Calculated properties

Crystal	Case	Method	Remark	Result
an O vacancy with 2 N in place of 2 O beside it near the interface of amorphous SiO2 on amorphous InGaZnO4 (model 2)	6.6 Å into the amorphous InGaZnO4 from interface 1	HSE	one site in one model; the glass itself may hold the carrier; involves a charge at which two N have bonded as N2 or its anion; the defect moves or rebonds away from this site; includes a wider rearrangement of the stack; an unsure charge correction; this method missed its lab check	(+6/+2) charge transition level above the VBM of amorphous InGaZnO₄ 2.50 eV
periclase (MgO)	nearest-neighbor Ga_Mg–Ga_Mg pair, charge -1, spin 1/2, about C2h symmetry, nucleus: O with 5 Mg at 2.01 to 2.11 Å, 2.44 Å from the atom with the most spin, mean of 2 alike	r2SCAN on HSE06 geometries	this charge is never the stable one	¹⁷O nuclear quadrupole coupling e²Qq/h 0.18 MHz; Voronoi atomic spin population ρ 0.050 electrons